Within r2SCAN+rVV10, WTe2(001)/Au(111) is found to have a work of separation of 0.79 J/m^2, a shortest interatomic distance across the interface of 2.74 Å and a contact potential Vc of -0.54 eV.